| crystal | system | functional | remark | result |
|---|---|---|---|---|
| dissociation of adsorbed C2H5 into adsorbed C2H4 and H on W(110) | - | r2SCAN+rVV10//rev-vdW-DF2 | not checked against measurements | reaction energy (each species adsorbed separately) -0.79 eV |
| FSG (SiOF) with 7 at.% F (modeled as Si36F8O68) | reaction Si-O + NH3 → Si-NH2 + H-O of one molecule with one Si-O bond, at one 1.63 Å bond picked for a low transition state and for a low product, with the attacked Si bonded to 4 O, and the leaving O to 2 Si at an angle of 123° to the bond | r2SCAN on r2SCAN+rVV10 geometries | the same calculation in r2SCAN+rVV10 missed its lab check on reaction energies; the glass is a bond-switching model | reaction energy (from the free gas and the empty glass, negative if favourable) 0.15 eV |
| bare Mo(110) surface | reaction [C6H5O]* + MoO2Cl2 → Cl* + [C6H5O]MoO2Cl* at a full inhibitor layer of phenol (bound by phenol → C6H5O* + ½ H2; 2.6 per nm²), 1.54 nm² cell | optB88-vdW//r2SCAN+rVV10 | not checked against measurements | reaction energy (from the separated reactants to the adsorbed products) -0.25 eV |
| HF* dissociation to F* and H* on the Si/Ti-terminated Ti5Si3(0001) surface | - | optB88-vdW//rev-vdW-DF2 | not checked against measurements; the program warned about an electronic state | reaction energy (each species adsorbed separately) -3.44 eV |
| dissociation step SiF2CH3(a) → CH3(a) + SiF2(a) on the Si-terminated (10-11) slab of hexagonal MoSi2 | - | rev-vdW-DF2 | not checked against measurements | reaction energy (each species adsorbed separately) -0.38 eV |
| otherwise bare GaP(001)(2×4) mixed-dimer surface | reaction C2H5* → H* + C2H4(g) (β-hydride elimination; the group's β H atom goes to a surface P atom that is bonded to its site) at the two atoms of one dimer (Ga-C2H5 and bare P), 2.36 nm² cell | r2SCAN+rVV10 | not checked against measurements | reaction energy (to the separated products) 1.08 eV; reaction energy (to the adsorbed products, before desorption) 0.74 eV; desorption energy of the gaseous product 0.35 eV |
| dissociation of adsorbed BNB into adsorbed BN and B on Ir(211) | - | r2SCAN+rVV10//rev-vdW-DF2 | not checked against measurements | reaction energy (each species adsorbed separately) -0.81 eV |
| CHCCHCHC* → CHCCH* + CHC* on Cu(111) | - | optB88-vdW//rev-vdW-DF2 | not checked against measurements | reaction energy (each species adsorbed separately) 1.08 eV |
| amorphous Ta2O5 surface bearing 4.7 OH groups per nm² | reaction O-H* + MoO2Cl2 → O-MoOCl2(OH)*, 1.27 nm² cell | r2SCAN+rVV10 | not checked against measurements; one patch of a glass that a learned potential made; other bonds change too; the slab has a lower form | reaction energy (from the separated reactants to the adsorbed products, with the surface annealed) -1.82 eV |
| amorphous Si3N4 film surface with NH2 and NH site densities of 4.3 and 4.3 nm⁻², respectively | reaction N-H* + Ru(EtCp)(dmpd) → N-Ru(EtCp)* + Hdmpd (Ru(EtCp)(dmpd) = (2,4-dimethylpentadienyl)(ethylcyclopentadienyl)ruthenium) at a full inhibitor layer of acetic acid (bound by AcOH + NH2* → C2H3O2* + NH3; 4.3 per nm²), 1.16 nm² cell | ωB97M-V//r2SCAN+rVV10 | not checked against measurements; its edge-sharing tetrahedra may be unusually reactive; one patch of a glass that a learned potential made; the slab has a lower form | reaction energy (from the separated reactants to the adsorbed products) 0.36 eV; reaction energy (from the separated reactants to the separated products) 1.51 eV |
| BPSG with an atomic ratio B:P:Si = 3:2:14 (modeled as Si28B6P4O75) | reaction B-O + H2 → B-H + H-O of one molecule with one B-O bond, at one 1.35 Å bond picked for a low transition state, with the attacked B bonded to 3 O, and the leaving O to 1 B and 1 Si at an angle of 134° to the bond | r2SCAN+rVV10 | this method missed its lab check on reaction energies; the glass is a bond-switching model; the attacked bond doesn't fully break | reaction energy (from the free gas and the empty glass, negative if favourable) 0.57 eV |
| elementary step *Al(C2H5) + *H → *Al + *C2H6 on the Al-terminated (110) surface of Al3Ti | - | r2SCAN+rVV10//rev-vdW-DF2 | this method puts whole depositions too far uphill | reaction energy (each species adsorbed separately) 0.02 eV |
| reaction of adsorbed NH3 with adsorbed F to form adsorbed NH2 and adsorbed HF on the Si-terminated (111) facet of NiSi2 | - | optB88-vdW//rev-vdW-DF2 | not checked against measurements | reaction energy (each species adsorbed separately) 1.33 eV |
| hydroxylated (101) surface of α-cristobalite SiO2, 4.9 OH nm⁻², all single silanols | reaction Hf-O-H* + TiCl4 → Hf-O-TiCl3* + HCl (next cycle's ligand exchange; following O-H* + HfCl4 → O-HfCl3* + HCl and then O-HfCl3* + H2O → O-HfCl2(OH)* + HCl and then O-HfCl2(OH)* + H2O → O-HfCl(OH)2* + HCl and then O-HfCl(OH)2* + H2O → O-Hf(OH)3* + HCl; the grafted Hf is bonded to one O and one OH of the surface), 1.63 nm² cell | rev-vdW-DF2//r2SCAN+rVV10 | not checked against measurements | reaction energy (from the separated reactants to the separated products, at the best site found) -0.31 eV |
| dissociation of adsorbed RuH(PF3) into adsorbed RuH and adsorbed PF3 on the Ru/Si-terminated (110) surface of CsCl-type RuSi | - | r2SCAN+rVV10//rev-vdW-DF2 | this method puts whole depositions too far uphill | reaction energy (each species adsorbed separately) 0.40 eV |
| Si0.5Ge0.5(100)-(2×1) with the dangling bond of each dimer atom saturated by one Cl | reaction Cl* + Si2H6 → H* + SiH2(SiH3)Cl, 1.22 nm² cell | optB88-vdW//r2SCAN+rVV10 | not checked against measurements; one random arrangement of the alloy | reaction energy (from the separated reactants to the adsorbed products) -0.27 eV; reaction energy (from the separated reactants to the separated products) 0.03 eV; desorption energy of the gaseous product 0.30 eV |
| CH3CHO(ads) → CH3CO(ads) + H(ads) on CoAl(110) with mixed Al/Co termination | - | RPBE//rev-vdW-DF2 | not checked against measurements | reaction energy (each species adsorbed separately) -0.59 eV |
| dissociation of adsorbed CH2CH into adsorbed CH2C and H on Rh(211) | - | optB88-vdW//rev-vdW-DF2 | not checked against measurements | reaction energy (each species adsorbed separately) -0.27 eV |
| SiH3SiH2* → SiH3* + SiH2* on Co/Si-terminated CoSi(100) | - | RPBE//rev-vdW-DF2 | not checked against measurements | reaction energy (each species adsorbed separately) 0.38 eV |
| the reaction C2H5* → CH3* + CH2* on Si-terminated C49-TiSi2(021) (axes a < c < b) | - | RPBE//rev-vdW-DF2 | not checked against measurements | reaction energy (each species adsorbed separately) 0.09 eV |
| the reaction SiH3SiH2SiH2* → SiH3SiH2* + SiH2* on Si-terminated MnP-type RhSi(011) (axes b < a < c) | - | optB88-vdW//rev-vdW-DF2 | not checked against measurements; an adsorbate has partly split | reaction energy (each species adsorbed separately) -0.70 eV |
| cleavage of hydrogen from surface-bound CH2CCH, with CHCCH and H both staying adsorbed, on CoSi2(111) terminated by silicon | - | rev-vdW-DF2 | not checked against measurements | reaction energy (each species adsorbed separately) 0.45 eV |
| reaction Ti(N(CH3)2)2* → Ti(CH3NCH2)(N(CH3)2)* + H* on Al-terminated γ-TiAl(110) | - | rev-vdW-DF2 | this method puts whole depositions too far uphill | reaction energy (each species adsorbed separately) -0.28 eV |
| H loss from adsorbed CH3CH2C to give CH3CHC* and H* on β-Mo2N(001) with Mo/N termination | - | optB88-vdW//rev-vdW-DF2 | not checked against measurements | reaction energy (each species adsorbed separately) -0.12 eV |